Relaxed structures from a DFT study of an ordered monolayer of the phosphonic acid C11H23O3P (R-PO(OH)2 → RPO3H* + H*, R = undec-10-enyl, H* on a surface anion) on bare anatase TiO2(101)

They can include metastable forms, forms that only their symmetry keeps from distorting, and reference structures, such as a clean host or a free molecule. Many lattices were held, and may come from another functional. Learned potentials proposed many of the starting structures, and made any amorphous part.

A slab (22 C, 46 H, 38 O, 2 P and 16 Ti atoms), relaxed in rev-vdW-DF2 with the first 12 atoms held:
124
Lattice="1.8875 5.1237 0 -7.5501 0 0 0 0 48" pbc="T T F"
O -3.777 1.525 1
O -0.002 1.525 1
O -5.664 3.627 1.66
O -1.889 3.627 1.66
Ti -3.776 3.12 1.879
Ti -0.001 3.12 1.879
Ti -3.777 0.345 2.408
Ti -0.002 0.345 2.408
O -3.777 5.083 2.402
O -0.002 5.083 2.402
O -3.776 2.171 3.378
O -0.001 2.171 3.378
O -5.664 5.036 4.483
O -1.892 5.036 4.485
Ti -3.779 1.655 5.321
Ti -0.004 1.652 5.324
O -5.665 2.072 5.399
O -1.891 2.075 5.392
O -3.778 3.569 5.993
O -0.003 3.569 5.985
Ti -5.667 3.937 6.081
Ti -1.889 3.934 6.079
O -3.769 0.637 6.891
O -0.012 0.639 6.892
O -5.675 3.562 8.046
O -1.885 3.559 8.055
Ti -3.782 0.248 8.814
Ti 0 0.245 8.83
O -5.666 0.651 8.918
O -1.891 0.639 8.953
O -3.779 2.118 9.546
O -0.005 2.118 9.572
Ti -5.665 2.507 9.67
Ti -1.893 2.491 9.678
O -5.638 4.328 10.414
O -1.914 4.336 10.425
O -5.65 2.146 11.614
O -1.92 2.161 11.636
Ti -1.919 4.037 12.334
Ti -5.644 4.032 12.377
O -0.009 4.444 12.41
O -3.77 4.408 12.499
O 0.007 0.754 13.137
O -3.799 0.718 13.229
Ti -1.888 1.094 13.24
Ti -5.665 1.242 13.278
O -5.661 2.989 13.939
O -1.834 2.917 13.958
H -2.012 3.393 14.851
O -1.858 0.319 15.126
O -5.838 0.805 15.325
H -5.258 3.454 15.304
H 0.289 1.513 16.045
O -2.448 4.009 16.141
O -4.976 3.79 16.248
P -3.755 4.783 16.333
P -1.739 0.787 16.568
O -0.449 1.709 16.701
H -2.768 2.681 16.695
O -2.9 1.712 17.054
H 0.997 3.947 17.598
H -0.761 4.009 17.551
C 0.136 4.599 17.789
C -5.653 0.245 18.043
H -4.789 0.926 18.127
H -6.561 0.839 18.219
H -4.483 3.485 18.848
H -2.73 3.643 18.867
C -3.665 4.204 19.039
C 0.103 5.068 19.251
H -2.69 0.55 19.437
H -0.922 0.601 19.475
H -0.728 3.192 19.931
H 1.033 3.257 19.987
C 0.121 3.855 20.187
C -3.718 4.636 20.505
H -6.527 0.095 20.695
H -4.76 0.193 20.729
H -4.518 2.751 21.185
H -2.756 2.837 21.218
C -3.672 3.422 21.434
C 0.061 4.196 21.677
H -0.852 4.788 21.887
H 0.914 4.849 21.945
H -6.571 2.349 22.326
H -0.785 2.301 22.287
C 0.075 2.945 22.558
C -3.718 3.748 22.926
H -4.625 4.343 23.148
H -2.858 4.393 23.194
H -4.582 1.862 23.533
H -2.817 1.88 23.541
C -3.707 2.489 23.794
C 0.036 3.23 24.06
H -0.852 3.846 24.299
H 0.915 3.844 24.342
H -6.668 1.323 24.63
H -0.883 1.36 24.648
C 0.015 1.955 24.906
C -3.72 2.766 25.297
H -4.598 3.393 25.545
H -2.831 3.368 25.571
H -4.655 0.903 25.865
H -2.89 0.854 25.89
C -3.759 1.493 26.14
C 0.045 2.215 26.412
H 0.962 2.78 26.661
H -0.8 2.87 26.699
H -6.771 0.229 26.853
H -0.956 0.396 27.045
C 0.001 0.925 27.23
C -3.781 1.761 27.651
H -4.625 2.447 27.869
H -2.86 2.286 27.965
H -2.87 4.961 28.131
C -3.96 0.515 28.466
C 0.185 1.076 28.712
H 0.363 3.192 28.867
H -7.369 0.136 29.28
C 0.36 2.224 29.372
C -3.258 0.195 29.556
H -2.458 0.842 29.927
H -1.574 4.405 30.116
H 0.501 2.236 30.455

A slab (22 C, 46 H, 38 O, 2 P and 16 Ti atoms), relaxed in rev-vdW-DF2 with the first 12 atoms held:
124
Lattice="1.8875 5.1237 0 -7.5501 0 0 0 0 48" pbc="T T F"
O -3.777 1.525 1
O -0.002 1.525 1
O -5.664 3.627 1.66
O -1.889 3.627 1.66
Ti -3.776 3.12 1.879
Ti -0.001 3.12 1.879
Ti -3.777 0.345 2.408
Ti -0.002 0.345 2.408
O -3.777 5.083 2.402
O -0.002 5.083 2.402
O -3.776 2.171 3.378
O -0.001 2.171 3.378
O -5.667 5.036 4.483
O -1.888 5.035 4.481
Ti -3.777 1.653 5.324
Ti -0.003 1.654 5.32
O -5.665 2.074 5.391
O -1.888 2.07 5.398
O -3.777 3.567 5.981
O -0.001 3.568 5.99
Ti -5.664 3.932 6.077
Ti -1.89 3.936 6.076
O -3.786 0.637 6.889
O 0.009 0.635 6.889
O -5.657 3.556 8.05
O -1.897 3.559 8.041
Ti -3.771 0.242 8.827
Ti -0.004 0.246 8.811
O -5.663 0.635 8.95
O -1.888 0.646 8.912
O -0.001 2.115 9.537
O -3.776 2.115 9.564
Ti -5.664 2.488 9.672
Ti -1.887 2.503 9.662
O -5.687 4.332 10.42
O -1.858 4.324 10.409
O -1.87 2.14 11.606
O -5.691 2.154 11.626
Ti -5.689 4.031 12.328
Ti -1.865 4.024 12.371
O -3.78 4.435 12.402
O 0.009 4.398 12.495
O -3.763 0.747 13.124
O -0.019 0.71 13.218
Ti -5.658 1.087 13.229
Ti -1.885 1.234 13.268
O -5.601 2.908 13.949
O -1.883 2.979 13.933
H -5.78 3.383 14.844
O -5.625 0.313 15.113
O -2.056 0.791 15.311
H -1.474 3.441 15.297
H -3.478 1.501 16.034
O 1.338 3.999 16.129
O -1.188 3.775 16.241
P 0.031 4.772 16.321
P -5.505 0.777 16.556
O -4.214 1.697 16.691
H -6.533 2.67 16.686
O -6.664 1.702 17.046
H -4.537 4.008 17.546
H -2.779 3.924 17.566
C -3.629 4.586 17.772
C -1.86 0.243 18.027
H -0.998 0.928 18.098
H -2.77 0.834 18.204
H 1.069 3.642 18.846
H -0.684 3.493 18.86
C 0.14 4.21 19.029
C -3.633 5.052 19.235
H -6.417 0.541 19.438
H -4.649 0.577 19.444
H -4.469 3.183 19.93
H -2.706 3.231 19.949
C -3.607 3.837 20.169
C 0.117 4.653 20.493
H -2.685 0.12 20.696
H -0.917 0.205 20.697
H -6.476 2.847 21.192
H -0.688 2.779 21.193
C 0.169 3.442 21.425
C -3.633 4.183 21.657
H -4.531 4.791 21.883
H -2.763 4.823 21.906
H -4.499 2.307 22.299
H -2.733 2.323 22.301
C -3.622 2.938 22.546
C 0.154 3.763 22.919
H -0.737 4.374 23.161
H 1.032 4.386 23.178
H -6.527 1.868 23.494
H -0.742 1.889 23.508
C 0.15 2.492 23.77
C -3.626 3.241 24.044
H -2.73 3.839 24.302
H -4.496 3.882 24.289
H -2.822 1.32 24.64
H -4.585 1.409 24.686
C -3.666 1.984 24.915
C 0.161 2.729 25.28
H 1.071 3.294 25.563
H -0.697 3.37 25.562
H -6.591 0.782 25.786
H -0.804 0.856 25.757
C 0.099 1.419 26.066
C -3.61 2.281 26.412
H -2.663 2.803 26.647
H -4.413 2.994 26.682
H -2.995 0.27 26.988
H -4.73 0.569 27.11
C -3.739 1.032 27.291
C 0.071 1.592 27.59
H -6.57 2.115 27.941
H -0.788 2.242 27.856
H 1.014 4.753 27.915
C -0.083 0.284 28.306
C -3.594 1.336 28.757
H -3.901 2.344 29.064
H -0.937 4.595 29.427
C -5.034 5.002 29.361
C -3.142 0.487 29.683
H -6.119 0.487 29.785
H -5.238 4.045 29.846
H -3.073 0.769 30.736

A slab (22 C, 46 H, 38 O, 2 P and 16 Ti atoms), relaxed in rev-vdW-DF2 with the first 12 atoms held:
124
Lattice="1.8875 5.1237 0 -7.5501 0 0 0 0 48" pbc="T T F"
O -3.777 1.525 1
O -0.002 1.525 1
O -5.664 3.627 1.66
O -1.889 3.627 1.66
Ti -3.776 3.12 1.879
Ti -0.001 3.12 1.879
Ti -3.777 0.345 2.408
Ti -0.002 0.345 2.408
O -3.777 5.083 2.402
O -0.002 5.083 2.402
O -3.776 2.171 3.378
O -0.001 2.171 3.378
O -5.665 5.034 4.48
O -1.889 5.035 4.481
Ti -0.001 1.649 5.326
Ti -3.779 1.657 5.32
O -5.664 2.07 5.394
O -1.889 2.072 5.394
O -3.777 3.567 5.98
O -0.002 3.566 5.987
Ti -5.665 3.936 6.074
Ti -1.888 3.932 6.067
O -3.775 0.635 6.888
O 0 0.632 6.888
O -5.656 3.551 8.041
O -1.9 3.554 8.042
Ti -3.778 0.246 8.81
Ti 0.004 0.224 8.832
O -5.66 0.626 8.937
O -1.888 0.635 8.924
O -0.002 2.11 9.527
O -3.774 2.107 9.557
Ti -1.881 2.484 9.646
Ti -5.666 2.493 9.666
O -5.674 4.317 10.42
O -1.857 4.318 10.412
O -5.7 2.121 11.593
O -1.866 2.139 11.617
Ti -1.894 4.03 12.318
Ti -5.634 3.951 12.386
O -3.768 4.358 12.427
O 0.016 4.38 12.487
O -3.768 0.737 13.028
O 0.007 0.685 13.222
Ti -1.875 1.101 13.197
Ti -5.662 1.151 13.255
O -5.623 2.887 13.949
O -1.854 2.919 13.966
H -1.394 3.129 14.845
O -5.481 0.39 15.098
O -2.114 0.567 15.192
H -5.584 3.744 15.23
H -3.332 1.544 15.959
O -5.768 4.326 16.06
O -0.539 3.368 16.22
P 0.272 4.679 16.254
P -5.311 0.866 16.533
O -4.066 1.853 16.576
H 0.432 2.317 16.664
O -6.49 1.65 17.166
H -2.319 4.029 17.278
H -4.058 3.96 17.425
H -1.344 1.435 17.612
C -3.19 4.601 17.637
C -1.712 0.419 17.833
H -2.781 0.538 18.044
H -5.578 4.912 18.833
C -3.1 4.858 19.148
C 0.905 5.005 19.065
H 0.866 2.831 19.201
H -4.019 0.183 19.431
H -5.752 0.46 19.473
H -2.599 2.776 19.461
H -0.68 3.587 19.576
H -4.302 3.141 19.694
C 0.41 3.7 19.706
H -1.05 0.685 19.824
C -3.285 3.53 19.893
C 0.754 3.689 21.199
H -5.747 4.017 21.327
H -6.321 1.594 21.45
C -3.046 3.624 21.396
H -2.512 1.546 21.635
H -2.031 4.026 21.582
H 0.147 4.463 21.71
H -0.458 1.982 21.792
H -3.743 4.359 21.841
C 0.575 2.354 21.921
H -4.212 1.882 21.959
C -3.191 2.281 22.11
C 0.904 2.463 23.413
H -5.682 2.994 23.529
H -5.807 0.491 23.64
C -2.879 2.366 23.603
H -1.919 2.898 23.74
H -2.037 0.391 23.777
H 0.153 3.107 23.906
H 0.031 0.577 24.047
C -6.562 1.123 24.144
H -3.64 2.992 24.105
H -3.75 0.465 24.184
C -2.794 1.008 24.297
C -6.188 1.255 25.623
H -5.29 1.895 25.713
H -3.21 4.532 25.701
C -2.422 1.109 25.777
H 0.538 4.376 25.816
H -1.521 1.741 25.881
H 0.564 1.782 26.177
H -4.893 4.361 26.209
H -3.218 1.632 26.338
H -1.144 4.21 26.336
C -4.013 5.024 26.286
C -0.257 4.865 26.414
C -3.574 5.121 27.716
C 0.191 4.942 27.843
H -4.686 0.743 27.934
H -0.897 0.54 28.056
H -4.799 3.597 28.549
H -1.084 3.46 28.67
C -4.024 4.352 28.712
C -0.285 4.188 28.837
H -3.638 4.454 29.728
H 0.104 4.275 29.854

A slab (22 C, 46 H, 54 O, 2 P and 24 Ti atoms), relaxed in rev-vdW-DF2 with the first 18 atoms held:
148
Lattice="-9.4376 5.1237 0 -1.8875 -5.1237 0 0 0 48" pbc="T T F"
O -1.889 -3.598 1
O -7.552 1.525 1
O -3.777 1.525 1
O -7.552 -1.496 1.66
O -3.777 -1.496 1.66
O -9.44 3.627 1.66
Ti -5.664 -2.004 1.878
Ti -1.889 -2.004 1.878
Ti -7.551 3.12 1.878
Ti -1.89 -4.779 2.408
O -9.439 -0.04 2.402
O -5.664 -0.04 2.402
O -1.889 -0.04 2.402
Ti -7.552 0.345 2.408
Ti -3.777 0.345 2.408
O -5.664 -2.953 3.378
O -1.889 -2.953 3.378
O -7.552 2.171 3.378
O -7.552 -0.093 4.489
O -3.781 -0.09 4.482
O -9.437 5.033 4.478
Ti -1.888 -3.478 5.321
Ti -7.549 1.648 5.325
Ti -3.779 1.655 5.318
O -3.779 -3.055 5.395
O -9.437 2.066 5.397
O -5.664 2.073 5.394
O -5.665 -1.562 5.993
O -1.892 -1.559 5.979
O -7.549 3.564 5.993
Ti -7.554 -1.191 6.09
Ti -3.776 -1.195 6.072
Ti -9.441 3.927 6.078
O -1.893 -4.491 6.887
O -7.536 0.632 6.896
O -3.784 0.635 6.888
O -3.776 -1.564 8.049
O -9.451 3.547 8.028
O -7.548 -1.57 8.07
Ti -1.886 -4.898 8.817
Ti -7.547 0.23 8.827
Ti -3.782 0.256 8.804
O -9.437 0.625 8.914
O -1.89 0.647 8.926
O -5.662 0.63 8.967
O -7.544 2.112 9.534
O -5.672 -3.005 9.552
O -1.891 -3.024 9.569
Ti -3.773 -2.637 9.657
Ti -9.438 2.477 9.661
Ti -5.669 2.494 9.71
O -7.557 -0.789 10.449
O -3.75 -0.781 10.414
O -9.431 4.297 10.39
O -3.851 -2.948 11.607
O -9.378 2.114 11.583
O -5.69 2.166 11.678
Ti -3.773 -1.075 12.304
Ti -9.391 3.944 12.334
Ti -7.562 -1.091 12.377
O -5.663 -0.656 12.427
O -9.419 -0.784 12.508
O -1.881 -0.766 12.45
O -1.883 -4.355 12.814
Ti -3.715 -4.043 13.17
O -3.736 0.674 13.223
O -7.583 0.714 13.267
Ti -5.667 1.113 13.309
Ti -9.479 1.177 13.289
O -3.791 -2.22 13.927
O -9.44 2.913 13.927
O -5.512 2.944 14.022
H -6.967 -1.971 14.922
H -3.71 -1.891 14.86
O -5.627 0.538 15.149
O -1.404 0.548 15.092
O -10.121 0.592 15.119
H -9.472 3.313 15.462
P -1.978 -4.851 15.888
H -3.118 -0.12 15.95
O -3.757 -0.82 16.248
O -6.129 -1.681 16.323
P -5.34 -0.402 16.331
O -9.529 3.872 16.32
H -7.346 1.546 17.123
H -1.657 -2.9 17.156
H -4.132 -3.411 17.32
C -2.028 -3.908 17.415
H -4.842 1.475 17.646
C -5.507 0.606 17.806
C -6.944 1.092 18.047
C -3.415 -3.803 18.063
H -10.722 0.77 18.1
H -7.595 0.229 18.285
H -1.89 0.321 18.367
H -5.126 0.038 18.672
H -8.909 2.971 18.664
H -6.387 2.999 18.879
H -5.448 -2.226 19.017
H -2.949 -1.896 18.95
C -6.987 2.119 19.18
C -3.4 -2.858 19.267
C -8.398 2.568 19.557
C -4.793 -2.585 19.834
H -8.987 1.686 19.883
H -2.738 -3.26 20.058
H -6.486 1.7 20.076
H -3.361 1.592 20.187
H -0.946 -0.716 20.298
H -9.75 -0.606 20.332
H -6.767 -0.781 20.568
H -4.248 -0.653 20.638
C -8.402 3.612 20.674
C -4.79 -1.562 20.97
C -9.801 4.002 21.149
C -6.191 -1.165 21.434
H -0.905 -2.035 21.469
H -7.822 3.229 21.537
H -6.738 -2.066 21.776
H -4.208 -1.953 21.826
H -1.757 -4.299 21.961
H -2.382 0.601 21.996
H -8.135 0.705 22.07
H -5.614 0.771 22.2
C -0.359 -0.112 22.296
C -6.187 -0.114 22.543
C -1.759 0.205 22.82
C -7.59 0.329 22.958
H -9.173 4.628 23.126
H -2.251 -0.729 23.15
H -8.166 -0.543 23.322
H -5.641 -0.501 23.425
H -9.565 2.252 23.543
H -3.777 2.04 23.648
H -3.101 -3.008 23.668
H -6.976 2.268 23.678
C -3.647 -3.92 23.986
C -7.584 1.414 24.044
C -3.145 1.578 24.418
C -8.96 1.898 24.389
H -3.084 -4.341 24.838
H -7.079 1.037 24.952
C -3.659 1.368 25.633
C -9.494 1.912 25.613
H -1.07 -2.849 25.792
H -4.684 1.651 25.878
H -3.068 0.904 26.428
H -8.931 1.562 26.483

A slab (22 C, 46 H, 54 O, 2 P and 24 Ti atoms), relaxed in rev-vdW-DF2 with the first 18 atoms held:
148
Lattice="-5.6626 -5.1237 0 5.6626 -5.1237 0 0 0 48" pbc="T T F"
O -0.002 -8.722 1
O -1.889 -3.598 1
O 1.886 -3.598 1
O -1.889 -6.62 1.66
O 1.886 -6.62 1.66
O -0.002 -1.496 1.66
Ti -0.001 -7.128 1.878
Ti -1.889 -2.004 1.878
Ti 1.886 -2.004 1.878
Ti -0.002 -9.903 2.408
O -3.777 -5.164 2.402
O -0.002 -5.164 2.402
O 3.773 -5.164 2.402
Ti -1.89 -4.779 2.408
Ti 1.885 -4.779 2.408
O -0.001 -8.077 3.378
O -1.889 -2.953 3.378
O 1.886 -2.953 3.378
O -1.889 -5.211 4.486
O 1.885 -5.21 4.482
O 0 -0.086 4.482
Ti -0.001 -8.588 5.315
Ti -1.893 -3.466 5.321
Ti 1.888 -3.469 5.327
O -1.888 -8.168 5.393
O 1.884 -8.171 5.393
O -0.002 -3.048 5.393
O -3.775 -6.678 5.993
O -0.002 -6.677 5.991
O 3.772 -6.678 5.986
Ti -1.888 -6.309 6.083
Ti 1.885 -6.303 6.079
Ti -0.002 -1.194 6.075
O -0.01 -9.604 6.887
O -1.893 -4.481 6.891
O 1.89 -4.482 6.889
O 1.885 -6.681 8.042
O 0 -1.558 8.04
O -1.883 -6.677 8.064
Ti 0 -9.987 8.794
Ti -1.901 -4.868 8.817
Ti 1.89 -4.882 8.839
O -3.785 -4.469 8.926
O -0.006 -4.486 8.933
O 3.779 -4.466 8.942
O -1.888 -2.998 9.54
O 1.886 -2.998 9.537
O -0.005 -8.123 9.576
Ti -1.89 -7.744 9.688
Ti 1.883 -7.725 9.672
Ti -0.001 -2.644 9.657
O -1.922 -5.886 10.441
O 1.888 -5.905 10.416
O -0.01 -0.804 10.395
O -1.939 -8.059 11.636
O 1.934 -8.083 11.594
O 0.028 -2.98 11.623
Ti -1.954 -6.196 12.347
Ti 0.001 -1.098 12.272
Ti 1.896 -6.266 12.418
O -0.01 -5.805 12.441
O -3.808 -5.927 12.533
O 3.769 -5.824 12.451
O 0.013 -9.441 12.827
O -1.948 -4.429 13.249
O 1.913 -4.368 13.228
Ti 3.826 -4.006 13.232
Ti 0.042 -4.051 13.25
Ti -3.813 -3.894 13.265
O 1.938 -7.3 13.935
O -1.854 -7.328 13.982
O -0.198 -2.168 13.981
H -0.991 -1.98 14.527
H -1.781 -6.929 14.916
O 0.028 -4.659 15.113
O 4.369 -4.693 15.068
O -4.373 -4.432 15.173
P -0.045 -9.677 15.968
H -2.856 -4.009 16.008
O -1.501 -6.311 16.335
P -0.858 -4.922 16.341
O -1.979 -3.789 16.444
H 0.634 -1.626 16.465
H -0.717 -7.611 16.655
O -0.236 -8.469 16.95
H 1.594 -6.212 17.15
C 0.197 -0.821 17.082
H -0.779 -1.172 17.458
H 0.792 -3.769 17.561
C 0.191 -4.666 17.779
H -3.732 -4.861 17.851
C 1.096 -5.871 18.077
H 2.381 -2.186 18.085
C -4.509 -5.547 18.229
H 0.473 -6.713 18.421
H -0.45 -4.433 18.646
H 2.887 -4.843 18.745
H -2.32 -2.221 18.773
C -3.802 -6.735 18.875
H -5.071 -4.971 18.984
C 2.151 -5.569 19.142
H 1.124 -2.293 19.339
H -2.085 -5.568 19.468
H -1.464 -7.995 19.625
C 2.868 -6.829 19.631
C -2.773 -6.307 19.921
H 2.115 -7.541 20.025
H 1.669 -5.072 20.007
H 4.674 -5.848 20.315
H -0.575 -3.214 20.428
C -1.966 -7.482 20.47
C 3.909 -6.542 20.713
H -3.281 -5.778 20.751
H 3.007 -3.104 20.911
H 0.425 -8.739 21.113
H -0.239 -6.325 21.096
C -1.07 -2.672 21.257
C -0.919 -7.095 21.514
H 3.424 -6.003 21.553
H -1.835 -3.367 21.652
H 0.734 -1.694 21.947
C -0.103 -8.299 21.983
H 1.176 -4.154 22.126
H -0.792 -9.086 22.344
C -0.042 -2.373 22.349
H -1.416 -6.621 22.384
H -3.466 -4.515 22.597
H 1.609 -7.19 22.72
C 0.621 -3.624 22.924
C 0.916 -7.977 23.075
H -0.537 -1.812 23.166
H -0.158 -4.327 23.276
C -3.94 -4.086 23.505
H 2.371 -2.617 23.755
H -4.616 -4.868 23.896
H 0.399 -7.55 23.956
C 1.576 -3.313 24.085
H -2.211 -2.941 24.262
C -2.874 -3.78 24.513
H 4.233 -3.975 24.621
C 2.189 -4.543 24.685
C 3.495 -4.739 24.885
H 0.998 -2.78 24.868
H 1.483 -5.332 24.977
H 3.872 -5.657 25.341
C -2.684 -4.437 25.66
H -3.327 -5.274 25.95
H -1.884 -4.166 26.352

A slab (22 C, 46 H, 54 O, 2 P and 24 Ti atoms), relaxed in rev-vdW-DF2 with the first 18 atoms held:
148
Lattice="-5.6626 -5.1237 0 5.6626 -5.1237 0 0 0 48" pbc="T T F"
O -0.002 -8.722 1
O -1.889 -3.598 1
O 1.886 -3.598 1
O -1.889 -6.62 1.66
O 1.886 -6.62 1.66
O -0.002 -1.496 1.66
Ti -0.001 -7.128 1.879
Ti -1.889 -2.004 1.879
Ti 1.886 -2.004 1.879
Ti -0.002 -9.903 2.408
O -3.777 -5.164 2.402
O -0.002 -5.164 2.402
O 3.773 -5.164 2.402
Ti -1.89 -4.779 2.408
Ti 1.885 -4.779 2.408
O -0.001 -8.077 3.378
O -1.889 -2.953 3.378
O 1.886 -2.953 3.378
O -1.89 -5.208 4.483
O 1.887 -5.211 4.481
O -0.005 -0.088 4.481
Ti -0.001 -8.588 5.319
Ti -1.891 -3.476 5.325
Ti 1.885 -3.461 5.32
O -1.889 -8.173 5.399
O 1.886 -8.168 5.39
O -0.003 -3.046 5.389
O -3.779 -6.679 5.983
O -0.001 -6.679 5.988
O 3.772 -6.675 5.99
Ti -1.89 -6.312 6.09
Ti 1.887 -6.309 6.071
Ti -0.006 -1.189 6.074
O 0.011 -9.611 6.884
O -1.889 -4.478 6.895
O 1.875 -4.482 6.887
O -1.898 -6.68 8.034
O 1.893 -6.678 8.055
O -0.007 -1.562 8.054
Ti -0.003 -9.993 8.805
Ti -1.888 -4.888 8.835
Ti 1.888 -4.856 8.809
O -3.771 -4.469 8.945
O -0.005 -4.46 8.937
O 3.774 -4.486 8.915
O -0.002 -8.119 9.507
O 1.888 -2.998 9.544
O -1.893 -3.004 9.606
Ti -1.884 -7.753 9.679
Ti 1.883 -7.739 9.661
Ti -0.005 -2.618 9.681
O -1.863 -5.944 10.399
O 1.882 -5.886 10.426
O 0 -0.765 10.42
O -1.859 -8.138 11.601
O 1.77 -8.044 11.625
O 0.056 -2.924 11.64
Ti 1.921 -6.174 12.328
Ti -0.019 -1.06 12.328
Ti -1.869 -6.305 12.37
O -3.769 -5.84 12.42
O 3.776 -5.838 12.427
O 0.009 -5.852 12.509
O -1.884 -4.319 12.807
O 1.867 -4.401 13.219
Ti -3.736 -4.03 13.151
Ti -0.045 -4.005 13.228
O 0.025 -9.551 13.274
Ti 3.76 -3.907 13.357
O -1.906 -7.308 13.939
O 1.961 -7.326 13.972
O 0.048 -2.169 13.968
H 2.388 -7.102 14.827
H 0.001 -1.798 14.898
O -3.252 -4.645 15.073
O -0.619 -4.505 15.089
O 3.712 -4.704 15.177
H 0.966 -9.165 15.912
P -1.942 -4.368 15.866
O 0.131 -8.883 16.388
P 4.654 -4.863 16.383
O -2.144 -2.896 16.393
O -0.383 -1.141 16.431
H -1.338 -2.22 16.458
H -1.57 -6.453 16.954
C -1.872 -5.45 17.305
H -3.954 -5.968 17.389
H 2.062 -5.855 17.362
H 3.142 -3.561 17.663
H -1.052 -5.058 17.937
C 3.688 -4.5 17.863
C -3.219 -5.468 18.04
C 2.725 -5.639 18.22
H -3.581 -4.432 18.174
H 3.311 -6.558 18.395
H 4.397 -4.312 18.688
H 0.464 -6.961 19.037
H 0.456 -1.835 19.094
H -2.725 -7.141 19.348
H 1.175 -4.536 19.278
C -3.234 -6.16 19.406
C 1.876 -5.375 19.462
C 1.106 -6.63 19.877
H -5.193 -5.383 19.889
C 0.983 -1.241 19.867
H 1.833 -7.451 20.04
H -2.672 -5.561 20.149
H 2.53 -5.055 20.297
H -1.036 -8.141 20.71
H -1.011 -2.963 20.694
H -0.501 -5.673 20.975
C 0.258 -6.463 21.136
C 0.809 -1.922 21.224
H 1.425 -2.841 21.261
H -1.276 -1.372 21.424
C -0.653 -2.286 21.497
C -0.43 -7.762 21.556
H 0.34 -8.535 21.751
H 0.9 -6.104 21.965
H 1.182 -1.262 22.031
H -2.688 -4.033 22.33
H 3.081 -4.21 22.363
H -2.117 -6.874 22.586
C -1.327 -7.623 22.785
H -0.255 -3.85 22.942
C -0.885 -2.943 22.857
H 2.688 -7.532 22.975
C -2.348 -3.313 23.1
C 3.694 -3.824 23.2
H 4.483 -4.578 23.378
H -0.734 -7.221 23.632
H -0.548 -2.255 23.657
H 1.498 -5.438 24.103
H 2.03 -2.943 24.245
C -2.594 -3.899 24.497
C 2.814 -3.697 24.452
H 0.952 -8.403 24.586
H -2.026 -4.839 24.626
C -4.047 -4.133 24.784
C 2.164 -4.986 24.852
H -2.192 -3.181 25.239
C -4.578 -5.267 25.251
H 3.417 -3.308 25.294
H 0.014 -0.239 25.449
H -3.955 -6.138 25.47
C 2.339 -5.608 26.021
H 1.834 -6.547 26.257
H 2.987 -5.188 26.796

A slab (11 C, 23 H, 35 O, 1 P and 16 Ti atoms), relaxed in rev-vdW-DF2 with the first 12 atoms held:
86
Lattice="1.8875 5.1237 0 -7.5501 0 0 0 0 48" pbc="T T F"
O -3.777 1.525 1
O -0.002 1.525 1
O -5.664 3.627 1.66
O -1.889 3.627 1.66
Ti -3.776 3.12 1.878
Ti -0.001 3.12 1.878
Ti -3.777 0.345 2.408
Ti -0.002 0.345 2.408
O -3.777 5.083 2.402
O -0.002 5.083 2.402
O -3.776 2.171 3.378
O -0.001 2.171 3.378
O -5.662 5.037 4.478
O -1.891 5.033 4.483
Ti -3.773 1.648 5.334
Ti -0.006 1.659 5.312
O -5.664 2.075 5.389
O -1.889 2.068 5.399
O -3.774 3.563 6
O -0.003 3.57 5.973
Ti -5.664 3.925 6.069
Ti -1.889 3.944 6.079
O -3.781 0.629 6.891
O 0.002 0.641 6.883
O -5.69 3.555 8.031
O -1.859 3.557 8.058
Ti -0.016 0.259 8.784
Ti -3.766 0.223 8.858
O -5.668 0.629 8.933
O -1.886 0.645 8.933
O -3.773 2.128 9.486
O -0.003 2.098 9.61
Ti -5.651 2.472 9.644
Ti -1.892 2.518 9.682
O -5.681 4.317 10.374
O -1.888 4.329 10.447
O -2.037 2.14 11.626
O -5.515 2.172 11.607
Ti -5.693 4.086 12.247
Ti -1.901 3.93 12.476
O -3.772 4.404 12.497
O -0.029 4.357 12.454
O -0.009 0.824 12.777
Ti -5.68 1.12 13.191
Ti -1.924 1.135 13.244
O -3.789 0.676 13.357
O -5.717 2.997 13.923
O -1.828 2.853 14.005
H -6.305 3.264 14.662
O -1.28 0.36 15.043
O -6.247 0.69 15.071
H -0.933 2.795 15.446
P -0.039 0.865 15.808
O -0.272 2.42 16.121
H -5.024 3.252 16.347
H -3.66 4.097 17.061
C -4.716 3.827 17.237
H -4.324 1.1 17.427
C -5.553 5.113 17.367
H 0.967 4.883 17.691
H -7.001 0.676 18.111
H -2.957 1.896 18.214
C -4.027 1.64 18.348
C -4.842 2.93 18.466
H -5.91 2.679 18.616
H -1.688 4.02 18.572
H -4.528 3.485 19.371
H -0.384 4.869 19.408
C -1.449 4.582 19.497
C -4.189 0.726 19.563
H -5.254 0.447 19.681
H -1.032 1.843 19.712
H -3.933 1.289 20.483
C -0.777 2.395 20.637
H 0.294 2.659 20.556
C -1.621 3.667 20.71
H -2.687 3.391 20.81
H 1.463 4.72 20.824
H -1.364 4.225 21.632
C -0.218 0.184 21.729
H -2.054 1.256 21.949
C -0.972 1.474 21.85
H -4.477 3.89 22.456
C -4.994 4.84 22.611
H -0.67 2.001 22.773
H -6.642 0.267 23.526
